compound	symmetry	system	functional	remark	result
VSi2	P6222	(10-13) surface, outer planes as cut: V/Si2/Si/V2 at depths of 0.0/0.3/0.6/0.9 Å	rev-vdW-DF2	not checked against measurements	surface energy γ (at mid-range chemical potentials) 2.67 J/m2; surface energy γ (Si-poor limit) 2.63 J/m2; surface energy γ (Si-rich limit) 2.71 J/m2
gaseous FeCp(OH)	-	name: (cyclopentadienyl)(hydroxo)iron	binary-encounter-Bethe (BEB) theory on Hartree-Fock orbitals with an ωB97M-V threshold	not checked against measurements; its ionization threshold is unsure; Hartree-Fock's electronic state may differ from DFT's	total electron-impact ionization cross section at the peak 15.2 Å²; position of the maximum in the electron ionisation cross-section 82 eV
clean ruthenium (0001) surface	-	reaction Hf(MeCp)2Me(OMe) → C14H19HfO* + H* (by C-H scission; Hf(MeCp)2Me(OMe) = methoxo(methyl)bis(methylcyclopentadienyl)hafnium) at a full inhibitor layer of (dimethylamino)trimethylsilane (bound by SiMe3(NMe2) → SiC5H14N* + ½ H2; 1.9 per nm²), less one molecule per cell,, at a gas pressure of 10 Pa, in a 1.57 nm² simulation cell	transition-state theory on rev-vdW-DF2//r²SCAN+rVV10	not checked against measurements; an unconfirmed saddle; other bonds change too; the inhibitors move aside, over an unknown barrier; with estimated vibrations	log10(r<sub>net</sub> / s⁻¹) per site at 150 °C, competing reactions neglected 4.1; log10(r<sub>net</sub> / s⁻¹) per site at 250 °C, competing reactions neglected 4.1; log10(r<sub>net</sub> / s⁻¹) per site at 350 °C, competing reactions neglected 4.0
α-cristobalite SiO<sub>2</sub>(101) with 4.9 Q3 silanols (single Si-OH) per nm²	-	reaction O-SiMe3* + Si2Cl6 → O-Si(SiCl3)Cl2* + SiMe3Cl (inhibitor's displacement; following O-H* + SiMe3(NMe2) → O-SiMe3* + HNMe2; the grafted Si is bonded to one O of the surface; SiCl3 = trichlorosilyl), slab model with a 1.63 nm² lateral cell	transition-state theory on HSE06-D3(BJ)//r²SCAN+rVV10	not checked against measurements	common logarithm of the rate constant in s⁻¹ for the adsorbed reactant to cross the barrier at 100 °C -30.6; common logarithm of the rate constant in s⁻¹ for the adsorbed reactant to cross the barrier at 200 °C -22.0; common logarithm of the rate constant in s⁻¹ for the adsorbed reactant to cross the barrier at 300 °C -16.4; common logarithm of the rate constant in s⁻¹ for the adsorbed reactant to cross the barrier at 400 °C -12.4
P6₃mc phase of GaN with 1.39% of its gallium atoms replaced by magnesium (6.1×10²⁰ cm⁻³)	-	periodic neutral impurities, r2SCAN lattice of the undoped host, spin-orbit coupling neglected	TASK on r²SCAN geometries	not checked against measurements	VBM position above E<sub>F</sub> 0.090 eV; E<sub>C</sub> − E<sub>F</sub> 3.080 eV
zinc-blende AlAs	F-43m	H interstitial defect (H<sub>i</sub>), q = +1, point group Cs, approximately C_3v	DFT (r2SCAN)	-	length of the H–As bond at the defect center in a supercell of 64 lattice sites with single-k-point sampling 1.545 angstrom; total spin moment m<sub>spin</sub> 0 μ_B
Al2O3 on GaN(0001)	-	O atom (bonded to 3 Al at 1.75 to 2.05 Å; 2.9 Å from the defect's centre; 5.1 Å into the amorphous Al2O3 from the interface at the Ga face (0001) of GaN) at an O vacancy (charge 0; 3.6 Å into the amorphous Al2O3 from the interface at the Ga face (0001) of GaN) in a stack	hybrid DFT (HSE06)	one small model of the interface; the glass has partly ordered	net charge on O from ground-state IAO population analysis -0.91 e
titanium-doped Hf<sub>0.5</sub>Zr<sub>0.5</sub>O<sub>2</sub>, antipolar orthorhombic phase (Pbca), dopant concentration 6.25% of cation sites	-	in-plane cell vectors of the polar phase's (001) plane scaled by -2% biaxial strain, own orientation of lowest energy, one special quasi-random Hf<sub>15</sub>Zr<sub>15</sub>Ti<sub>2</sub>O<sub>64</sub> cell	DFT (LDA)	not checked against measurements	min(a<sub>pc</sub>, b<sub>pc</sub>, c<sub>pc</sub>) 4.876 angstrom; median of the three pseudocubic lattice parameters 5.082 angstrom; length of the longest pseudocubic cell edge 5.180 angstrom
gas-phase dissociative electron attachment e⁻ + Hguan → guan + H⁻	-	parent molecule: N,N'-diisopropyl-N'',N''-dimethylguanidine, guan: the neutral radical of the N,N'-diisopropyl-2-dimethylamidoguanidinato ligand	B2GP-PLYP-D3(BJ)//ωB97X-D3(BJ)	not checked against measurements	E<sub>th</sub> (thermochemical, 0 K) 3.64 eV
Cl occupying the oxygen site in amorphous 2:3:1 In-Ga-Zn oxide	-	averaged over sites, E<sub>F</sub> = CBM, ½Cl<sub>2</sub> and ½O<sub>2</sub> references	HISS	a learned potential made the glass; not checked against measurements; some of its traps are shallow in r2SCAN, and may ionise in a larger cell	formation energy of the defect in the -1 charge state 3.13 eV
amorphous 4:1:1 indium-gallium-zinc oxide	-	In atom (neighbours O at 2.07, 2.08, 2.10, 2.18, 2.29 and 2.54 Å; nearest metal Zn at 3.06 Å; 4.94 Å from the defect) at an O vacancy (charge +1; the missing O was bonded to 1 In, 1 Ga and 2 Zn; nearest metals Ga at 1.8 Å, In at 2.3 Å, Zn at 2.3 Å, Zn at 2.5 Å and Zn at 3.4 Å)	DFT (r2SCAN)	not checked against measurements; a learned potential made the glass; it may ionize in a larger cell; this method's Ga and In couplings were 30 to 70% too small in two measured radicals; the isotropic part lacks core polarization; this form is never the stable one in HSE06	isotropic ¹¹⁵In HFCC 162 MHz; principal value of A(¹¹⁵In) with the smallest magnitude 157 MHz; ¹¹⁵In A-tensor principal value (middle by absolute value) 157 MHz; principal ¹¹⁵In hyperfine coupling constant of greatest magnitude 171 MHz
thermal ALD of RuSi on Ru/Si-terminated CsCl-type RuSi(110) from RuCp2, then SiH2Cl2	-	doses: 10 Pa for 2 s then 100 Pa for 10 s, with 5 s purges	a mean-field microkinetic model on rev-vdW-DF2 (worse than guessing on published processes)	this model missed its lab check; growth from the precursor alone may be false; the model has no sink for the precursor's carbon, so any that stays limits growth; some by-products' volatility is assumed; self-limited growth, off the film's composition, with solid SiC favoured	net Ru growth per cycle at 300 °C 0.54 atoms/nm²; net Si growth per cycle at 300 °C 0.81 atoms/nm²
atomic silicon adsorbed on the Si-terminated (10-10) surface of NbSi<sub>2</sub> in the C40 structure	-	terminating atoms displaced, lowest energy found at the periodicity of the truncated bulk	PBEsol + transition-state theory with r²SCAN vibrations	the same calculation in r2SCAN missed its lab check on pure metals' adatoms	log10 of the in-plane defect diffusivity perpendicular to [010] in cm²/s at 300 °C -11.5
Zr3Te	I-4	r2SCAN structure	hybrid DFT (HSE06)	-	average Fermi velocity 2.13 ×10⁵ m/s
bare Cu(111)	-	inhibitor layer of octylphosphonic acid (bound by OctPO3H2 → PC8H18O3* + ½ H2), 1.48 nm² cell	rev-vdW-DF2//r²SCAN+rVV10	r2SCAN+rVV10 missed its lab check on layers' densities and losses	reaction energy per newly adsorbed molecule as the surface density rises from 4 to 4.7 molecules/nm² -1.42 eV; reaction energy per newly adsorbed molecule as the surface density rises from 4.7 to 5.4 molecules/nm² -1.04 eV; reaction energy per newly adsorbed molecule as the surface density rises from 5.4 to 6.1 molecules/nm² 1.65 eV
amorphous 1:1:2 indium-gallium-zinc oxide	-	Zn atom (bonded to 4 O; 2.26 Å from the defect) at an O vacancy (charge 0; the missing O was bonded to 1 In, 1 Ga and 2 Zn; nearest metals Zn at 1.6 Å, In at 1.9 Å, Zn at 2.3 Å, Ga at 2.5 Å and Zn at 3.2 Å)	DFT (r2SCAN)	not checked against measurements; a learned potential made the glass; it may ionize in a larger cell; includes a lasting rearrangement of the glass; with the core hole its sign may differ	initial-state chemical shift of the Zn 1s binding energy from its mean in the defect-free film 0.13 eV; initial-state contribution to the Zn 1s binding energy shift, referenced to the same atom with no defect present 0.33 eV
pristine anatase TiO<sub>2</sub>(101)	-	reaction Ti* + 4 HCOOH(g) → Ti vacancy holding 4 H + Ti(HCOO)4(g) at a top Ti atom (originally bonded to 5 O), periodic surface cell, 1.55 nm² in area	r²SCAN+rVV10	this method missed its lab check on which materials etch; the last uptake includes an O atom's return to its site	net reaction energy per atom removed -0.81 eV
reaction 1/2 IrAl(s) + Al(CH3)3(g) → 1/2 IrAl3(s) + 3/4 C(s) + 9/4 CH4(g)	-	-	r²SCAN+rVV10//rev-vdW-DF2	this method missed its lab check, putting depositions too far uphill	reaction energy (electronic) -1.73 eV; thermodynamic driving force as ΔG of reaction at 200 °C, each gas at 1 bar -2.08 eV; thermodynamic driving force as ΔG of reaction at 300 °C, each gas at 1 bar -2.16 eV; thermodynamic driving force as ΔG of reaction at 400 °C, each gas at 1 bar -2.23 eV
NiSi<sub>2</sub>	Fm-3m	Cu replacing Ni (Cu<sub>Ni</sub>)	RPBE	not checked against measurements; the real crystal may never be dilute in its defects	formation energy relative to the most stable Cu site in the extreme Ni-rich limit, where a native defect has zero formation energy 1.43 eV; formation energy relative to the most stable Cu site in the extreme Si-rich limit, where a native defect has zero formation energy 0.00 eV; ΔE<sub>f</sub> relative to the most stable Cu site (midpoint chemical potentials) 0.45 eV
a single Ru adatom at a close-packed step of W(110)	-	-	transition-state theory on PBEsol with r²SCAN+rVV10's prefactor	the same calculation in r2SCAN+rVV10 missed its lab check on barriers	per-path rate constant for interlayer hopping down the step at 25 °C 1.2e-15 s⁻¹; per-path rate constant for interlayer hopping down the step at 100 °C 3.5e-10 s⁻¹; per-path rate constant for interlayer hopping down the step at 250 °C 0.00063 s⁻¹; per-path rate constant for interlayer hopping down the step at 400 °C 1.8 s⁻¹
gas-phase reaction RuBr3 + SiH4 → RuHBr2 + SiH3Br	-	-	ωB97M(2)//PBE0-D3(BJ)	not checked against measurements	molar enthalpy of reaction, Δ_rH_m, at 298 K -30.6 kJ mol⁻¹
elementary step *HfNF → *HfF + *N on the Hf/N-terminated (100) facet of HfN	-	-	r²SCAN+rVV10//rev-vdW-DF2	this method puts whole depositions too far uphill; the program warned about an electronic state	reaction energy with each species adsorbed separately 2.85 eV
amorphous Al<sub>2</sub>O<sub>3</sub> film surface with an areal OH density of 7.2/nm²	-	reaction O-H* + Mo(MeCp)(CO)2(NO) → O-Mo(CO)2(NO)* + MeCpH (Mo(MeCp)(CO)2(NO) = dicarbonyl(methylcyclopentadienyl)(nitrosyl)molybdenum), at a gas pressure of 10 Pa, in a 1.11 nm² simulation cell	transition-state theory on ωB97M-V//r²SCAN+rVV10	r2SCAN+rVV10 missed its lab check on sticking probabilities; a higher saddle may lie on the way; crowded by its periodic images; one patch of a glass that a learned potential made; the slab has a lower form; with estimated vibrations	activation energy of the reaction from the adsorbed state, from the local Arrhenius slope at 250 °C 1.77 eV; log10[k(250 °C)/s⁻¹] for the adsorbed precursor state reacting -4.7; log10(k<sub>rev</sub>/s⁻¹) at 250 °C 9.5; log10 of the reactive sticking probability at 250 °C -12.2
Ni(CH<sub>2</sub>CHCH<sub>2</sub>)* → Ni(CH<sub>2</sub>CHCH)* + H* on Al/Ni-terminated NiAl(110) with 6.4 preadsorbed Al(CH<sub>3</sub>) per nm²	-	slab area 0.94 × 10⁻¹⁴ cm² per cell	harmonic transition-state theory on optB88-vdW//rev-vdW-DF2	the same calculation in rev-vdW-DF2 missed its lab check on clean surfaces' barriers; the layer rearranges into a higher form than its reference, and a lower one may exist; an adsorbed state may be short-lived	log10(k<sub>rev</sub>/s⁻¹) at 300 °C, per site at unit coverages 12.0
cubic BP	-	Ni replacing B (Ni<sub>B</sub>)	DD-RSH-CAM	this method missed its lab check on levels	FWHM at 300 K of the luminescence from electron capture by a centre of charge 0 0.25 eV
LaScO<sub>3</sub> (perovskite)	-	epitaxial (001) film, +1% in-plane biaxial strain, P21/m symmetry, axes a<sub>pc</sub> ≤ b<sub>pc</sub>	DFT (LDA)	the same calculation in r2SCAN+rVV10 missed its lab check; r2SCAN+rVV10 missed a lab check of how strain shifts anatase's soft mode	soft phonon frequency for polarization along a 156 1/cm; soft-mode wavenumber along b 134 1/cm; frequency of the soft mode polarized along c 156 1/cm; soft-mode dielectric strength normalised to the sum over all polar phonons (E ∥ a) 0.34; soft-mode dielectric strength normalised to the sum over all polar phonons (E ∥ b) 0.60; soft-mode share of the c-axis lattice permittivity 0.26
gas-phase dissociation InMe2(OMe)⁺ → InMe(OMe) + CH3⁺	-	-	ωB97M-V//ωB97X-D3(BJ)	not checked against measurements	energy change on dissociation at 0 K 4.18 eV
the gas-phase dissociation MoF2(NH2)⁻ → MoF2 + NH2⁻	-	-	ωB97M-V//ωB97X-D3(BJ)	not checked against measurements; a ground state's spin is unsure	energy change on dissociation at 0 K 3.84 eV
adsorbate-free Ir(111)	-	O atom (in MoO2; bonded to Mo, and to Ir of the surface) of the adsorbed product of the step MoO2Cl* → MoO2* + Cl* (earlier: MoO2Cl2 dissociates at its bond to Cl), adsorption density 0.98 nm⁻²	r²SCAN+rVV10	the product may have lower forms	interatomic distance between bonded O and Mo atoms 1.81 angstrom; O(adsorbate)-Ir(surface) bond distance 2.10 angstrom; perpendicular height above the outermost heavy atom of the adsorbate-free substrate 2.1 angstrom
amorphous 1:1:4 indium-gallium-zinc oxide	-	O atom (bonded to 1 Ga and 3 Zn; 3.12 Å from the defect) at an O vacancy holding one H (charge +1; as H on metal; the missing O was bonded to 1 Ga and 3 Zn; nearest metals Ga at 1.7 Å, Zn at 1.9 Å, Zn at 2.5 Å, Zn at 2.6 Å and Zn at 3.2 Å)	LAK on r²SCAN geometries	such values missed their lab check; a learned potential made the glass; includes a lasting rearrangement of the glass	¹⁷O quadrupole coupling C_Q (eQV_zz/h) 3.04 MHz
gas-phase dissociative ionization e⁻ + SbMe2(NCO) → SbMe2⁺ + NCO + 2 e⁻	-	-	r²SCAN-D4//ωB97X-D3(BJ)	not checked against measurements	E<sub>th</sub> (thermochemical, 0 K) 11.01 eV
surface reaction Al(CH<sub>3</sub>)I_ads → AlI_ads + CH<sub>3</sub>_ads on Al<sub>3</sub>Ti(110), Al termination	-	-	harmonic transition-state theory on optB88-vdW//rev-vdW-DF2	the same calculation in rev-vdW-DF2 missed its lab check on barriers	log10 k<sub>fwd</sub> (s⁻¹) at 200 °C 7.5; log10 k<sub>fwd</sub> (s⁻¹) at 300 °C 8.4; log10 k<sub>fwd</sub> (s⁻¹) at 400 °C 8.9; log10(k<sub>rev</sub>/s⁻¹) at 300 °C, per site at unit coverages 12.1